PBEsol gives V2O5 in I4/mmm a formation enthalpy of -2.15 eV per atom. In the lab, V2O5 (orthorhombic, Pmmn) shows a formation enthalpy of -1551 kJ/mol, or -2.296 eV/atom (298 K).
WC gives monoclinic HfMo2SnS8 in C2/m (remark: doubtful: it includes the strain energy of another functional's geometry) a formation enthalpy of -0.77 eV per atom.